{"formula": "hexagonal TiLu₂Ba", "sg": "P6̄m2, #187", "xc": "PET-MAD-S 1.6 (machine-learned potential)", "C11 [GPa]": 44.43, "C12 [GPa]": 54.54, "C13 [GPa]": 17.47, "C33 [GPa]": 79.43, "C44 [GPa]": 3.29}
{"formula": "hexagonal Na₆CS", "sg": "P6̄m2, #187", "xc": "PET-OMat-S (machine-learned potential)", "C11 [GPa]": 17.97, "C12 [GPa]": 33.19, "C13 [GPa]": 10.03, "C33 [GPa]": 43.65, "C44 [GPa]": 7.05}
{"formula": "hexagonal La₃CaAs₃S", "sg": "P6̄m2, #187", "xc": "PBEsol", "remark": "doubtful: the cell is unstable against strain in DFT", "C11 [GPa]": 48.58, "C12 [GPa]": 94.24, "C13 [GPa]": 16.33, "C33 [GPa]": 104.4, "C44 [GPa]": 16.71}
{"formula": "rhombohedral CoZrN₂", "sg": "R3̄m, #166", "xc": "SevenNet-0 (machine-learned potential)", "remark": "not the ground state; doubtful: it relaxed to a cell whose proportions differ from the given one's by over 8%", "C11 [GPa]": 237.7, "C12 [GPa]": 309.3, "C13 [GPa]": 235.8, "C33 [GPa]": 262.9, "C44 [GPa]": 43.48}
{"formula": "tetragonal CuInO", "sg": "P4₃22, #95", "xc": "MACE-MPA-0 (machine-learned potential)", "C11 [GPa]": 59.21, "C12 [GPa]": 47.24, "C13 [GPa]": 36.16, "C33 [GPa]": 55.83, "C44 [GPa]": 11.72}
{"formula": "cubic AlBi₃N₄", "sg": "P4̄3m, #215", "xc": "PET-MAD-S 1.6 (machine-learned potential)", "remark": "doubtful: the cell is unstable against strain in DFT", "C11 [GPa]": 126.9, "C12 [GPa]": 95.29, "C44 [GPa]": -110.6}
{"formula": "rhombohedral ordered Sn₁.₅Ge₁.₅P₄", "sg": "R3, #146", "xc": "SevenNet-l3i5 (machine-learned potential)", "C11 [GPa]": 29.59, "C12 [GPa]": 19.35, "C13 [GPa]": 28.56, "C33 [GPa]": 39.47, "C44 [GPa]": -1.50}
{"formula": "tetragonal ordered Hf₀.₅Zr₀.₅O₂", "sg": "P4̄m2, #115", "xc": "MACE-MPA-0 (machine-learned potential)", "C11 [GPa]": 332.4, "C12 [GPa]": 233.5, "C13 [GPa]": 59.27, "C33 [GPa]": 276.1, "C44 [GPa]": -12.75}
{"formula": "hexagonal Co₄GePb", "sg": "P6̄m2, #187", "xc": "SevenNet-0 (machine-learned potential)", "C11 [GPa]": -15.94, "C12 [GPa]": 307.9, "C13 [GPa]": 69.94, "C33 [GPa]": 225.2, "C44 [GPa]": -16.58}
{"formula": "tetragonal Mo₂HfSi₂", "sg": "I4/mmm, #139", "xc": "PET-OMat-S (machine-learned potential)", "C11 [GPa]": 153.3, "C12 [GPa]": 237.6, "C13 [GPa]": 147.8, "C33 [GPa]": 324.6, "C44 [GPa]": 46.43}
{"formula": "Rb5AuSe3", "sg": "P-62m", "xc": "PBE", "C11 [GPa]": 21.94, "C12 [GPa]": 18.03, "C13 [GPa]": 0.63, "C33 [GPa]": 21.20, "C44 [GPa]": -2.09}
{"formula": "B2 TiRh", "sg": "Pm-3m", "xc": "r2SCAN", "remark": "doubtful: the cell is unstable against strain in DFT", "C11 [GPa]": 148.1, "C12 [GPa]": 233.3, "C44 [GPa]": 60.21}